Simulation summary

La2Ni4GaSi3 (P-4m2)
functional: r²SCAN-L
N(E) within ~0.2 eV of EF: 0.696 states/eV per atom